Computed values

crystal; symmetry; theory; result; experimental value
Mn3ReN4; P-43m; r2SCAN; "density 7.02 g/cm³; energy above competing phases 36 meV/atom; cohesive energy 4.97 eV/atom; states at Fermi level 0.28 per eV per atom"; -
YPdGe; Imm2; r2SCAN; "density 7.63 g/cm³; energy above competing phases -51 meV/atom; cohesive energy 5.08 eV/atom; states at Fermi level 0.36 per eV per atom"; -
PrH3; C2/m; PBEsol; "density 5.94 g/cm³; energy above competing phases 10 meV/atom"; PrH3 (fcc, Fm-3m): density = 5.56 g/cm³
TbCr3Te3; P-3m1; r2SCAN; "density 6.61 g/cm³; energy above competing phases 416 meV/atom; states at Fermi level 0.46 per eV per atom"; -
Ge2MoS7; Pc; r2SCAN+rVV10; "density 3.42 g/cm³; energy above competing phases 35 meV/atom; cohesive energy 4.07 eV/atom"; -
Ir; -; r2SCAN; "density 22.47 g/cm³; energy above competing phases 0 meV/atom; cohesive energy 7.12 eV/atom; states at Fermi level 0.87 per eV per atom"; density = 22.4 g/cm³ (from specific gravity), cohesive energy = 665 kJ/mol (enthalpy of atomization)
EuPtTiTe5; Cmc21; r2SCAN; "density 7.46 g/cm³; energy above competing phases 122 meV/atom; cohesive energy 3.83 eV/atom; states at Fermi level 0.43 per eV per atom"; -
Sr3Cu2O4; C2/m; r2SCAN; "density 5.37 g/cm³; energy above competing phases 155 meV/atom; cohesive energy 4.78 eV/atom; states at Fermi level 0.02 per eV per atom"; -
Hf2GeO2; P21/m; r2SCAN; "density 10.18 g/cm³; energy above competing phases 108 meV/atom; cohesive energy 6.91 eV/atom; states at Fermi level 0.11 per eV per atom"; -
NbPt3Si; I4/mmm; r2SCAN; "density 14.94 g/cm³; energy above competing phases 25 meV/atom; cohesive energy 6.39 eV/atom; states at Fermi level 0.30 per eV per atom"; -
ErNi4B; P6/mmm; r2SCAN; "density 9.57 g/cm³; energy above competing phases -22 meV/atom; states at Fermi level 0.37 per eV per atom"; -
NdMn2Ge2; I4/mmm; r2SCAN; "density 6.98 g/cm³; energy above competing phases -121 meV/atom; states at Fermi level 0.45 per eV per atom"; -
BiGa3O6; Cmc21; r2SCAN+rVV10; "density 6.65 g/cm³; energy above competing phases 15 meV/atom; cohesive energy 4.82 eV/atom"; -
CrBF6; P-1; r2SCAN+U; "density 3.02 g/cm³; energy above competing phases 15 meV/atom"; -
NbNiGe; Pnma; r2SCAN; "density 8.78 g/cm³; energy above competing phases -99 meV/atom; cohesive energy 5.50 eV/atom; states at Fermi level 0.54 per eV per atom"; -
κ-carbide Fe3AlC; -; PBEsol; "density 6.81 g/cm³; energy above competing phases -46 meV/atom; states at Fermi level 1.01 per eV per atom"; -
Sc2SbS5; P-3m1; r2SCAN+rVV10; "density 3.49 g/cm³; energy above competing phases 242 meV/atom; cohesive energy 4.57 eV/atom; states at Fermi level 0.38 per eV per atom"; -
Mg3Rh2Sb4; R3; r2SCAN+rVV10; "density 6.30 g/cm³; energy above competing phases 105 meV/atom; cohesive energy 3.58 eV/atom; states at Fermi level 0.57 per eV per atom"; -
TiMnAuP; P4/nmm; r2SCAN+rVV10; "density 9.55 g/cm³; energy above competing phases 93 meV/atom; cohesive energy 4.69 eV/atom; states at Fermi level 0.44 per eV per atom"; -
SrFe4Si2P2; C2/m; r2SCAN; "density 4.99 g/cm³; energy above competing phases 211 meV/atom; cohesive energy 4.41 eV/atom; states at Fermi level 0.58 per eV per atom"; -
TaVWCrAgAl; Amm2; r2SCAN; "density 10.66 g/cm³; energy above competing phases 106 meV/atom; cohesive energy 5.15 eV/atom; states at Fermi level 0.50 per eV per atom"; -
Cd4AsSe2I; I-42m; r2SCAN+rVV10; "density 5.50 g/cm³; cohesive energy 2.43 eV/atom"; -
Be3P2; P-421m; r2SCAN; "density 2.32 g/cm³; cohesive energy 3.96 eV/atom"; Be3P2 (cubic, anti-Mn2O3 type, Ia-3): density = 2.25 g/cm³ (298 K)
Cu3GeSi2O9; P21/m; r2SCAN+U; "density 4.36 g/cm³; energy above competing phases 30 meV/atom"; -
NbSiO4; P1; r2SCAN; "density 3.73 g/cm³; energy above competing phases 61 meV/atom; cohesive energy 6.59 eV/atom"; -
Co2NiPt; Ama2; r2SCAN; "density 12.88 g/cm³; energy above competing phases 17 meV/atom; cohesive energy 5.05 eV/atom; states at Fermi level 0.74 per eV per atom"; -
Cu3Mo2O9; P-1; r2SCAN+U+rVV10; "density 4.86 g/cm³; energy above competing phases 29 meV/atom"; -
TiIr2O6; P42/mnm; r2SCAN; "density 9.19 g/cm³; energy above competing phases 51 meV/atom; cohesive energy 5.69 eV/atom; states at Fermi level 0.32 per eV per atom"; -
RbBeSb; P4/nmm; r2SCAN; "density 4.27 g/cm³; energy above competing phases 154 meV/atom; cohesive energy 2.60 eV/atom"; -
Fe2MoO6; C2; r2SCAN+U; "density 3.54 g/cm³; energy above competing phases 163 meV/atom"; -
Mg4HfN4; Pnnm; r2SCAN; "density 4.98 g/cm³; energy above competing phases 72 meV/atom; cohesive energy 4.78 eV/atom"; -
Zr3B2P8O24F10; P-1; r2SCAN+rVV10; "density 2.94 g/cm³; energy above competing phases 30 meV/atom; cohesive energy 5.76 eV/atom"; -